| compound | case | method | remark | isotropic HFCC of magnesium-25 [MHz] | axial component b of the ²⁵Mg hyperfine tensor (A_∥ = A_iso + 2b) [MHz] |
|---|---|---|---|---|---|
| rock-salt MgO | magnesium-site iron, charge 0, spin 2, about C2h symmetry, nucleus: Mg with 6 O at 2.09 to 2.10 Å, 4.22 Å from the atom with the most spin, mean of 2 alike | r²SCAN on HSE06 geometries | the isotropic part lacks core polarization | -0.50 | -0.11 |